DFT results

NbMoN$_{2}$ [P$\bar{3}$1m]
functional: LDA
remark: doubtful: it includes the strain energy of another functional's geometry
formation energy per atom: -1.36 eV per atom